Calculated properties

crystal & space group & theory & result \\
\hline
Ga₂Pt₂SrZn & No. 164 & r²SCAN & electrons per atom (filled shells, Ga 4p) 2.5; band centre from the Fermi level (filled shells, Ga 4p) -3.36 eV \\
BaMn₂O₈P₂ & No. 142 & r2SCAN+U shifted to the HSE06 gap & refractive index at long wavelengths 1.75; electronic permittivity 3.07; refractive index at 589 nm 1.77; birefringence at long wavelengths 0.011; birefringence at 589 nm 0.012; Abbe number 60 \\
Ge2SeS & P21/m & r2SCAN+rVV10 & bulk over shear modulus 1.39; longitudinal sound speed 3.52 km/s; transverse sound speed 2.13 km/s; mean sound speed 2.36 km/s; Debye temperature 249 K; minimum lattice thermal conductivity 0.55 W/(m K) \\
C₇H₅CuN₃O₂ & No. 62 & r2SCAN+rVV10 & electron density of states mass 9.2 m_e; effective density of conduction states at 300 K 7e+20 per cm³; distance to the next conduction band of its spin 0.00 eV; distance to the conduction bottom of the other spin 1.62 eV; hole mass 10 m_e; hole density of states mass 4.2 m_e \\